Crystal & System & Theory & Remark & Hole barrier (interface that the polarization points toward) [eV] \\
\hline
(001)-oriented polar orthorhombic HfO$_{2}$ (space group Pca2_1) between short-circuited nitrogen-terminated WN(0001) electrodes & 8 cation layers thick, NiAs-type WN strained to match the film, abrupt interfaces, single domain, polarization referenced to cubic fluorite & TASK on r2SCAN+rVV10 geometries & the same calculation in HSE06 missed its lab check; the electrode is strained by up to 6.7%; an electrode reconstructed & 0.28 \\
a shorted capacitor of polar (Pca21) HfO2 (001) between N-ended ZrN(111) electrodes & 8 cation planes thick, rock-salt ZrN strained to fit the film, abrupt single-domain model, polarization counted from cubic fluorite & PBEsol with a finer k-mesh on r2SCAN+rVV10 geometries & the same calculation in HSE06 missed its lab check; the electrode is strained by up to 6.9%; an electrode reconstructed & 0.78 \\
a shorted capacitor of polar (Pca21) ZrO2 (001) between Pt(111) electrodes & 8 cation planes thick, fcc Pt strained to fit the film, abrupt single-domain model, polarization counted from cubic fluorite & PBEsol on r2SCAN+rVV10 geometries & the same calculation in HSE06 missed its lab check; the electrode is strained by up to 5.3%; an electrode reconstructed & 1.24 \\
(001)-oriented polar orthorhombic HfO$_{2}$ (space group Pca2_1) between short-circuited carbon-terminated TaC(111) electrodes & 8 cation planes thick, rock-salt TaC strained to fit the film, single domain, polarization counted from cubic fluorite & TASK on r2SCAN+rVV10 geometries & the same calculation in HSE06 missed its lab check; an electrode reconstructed; an interface reacted & 1.87 \\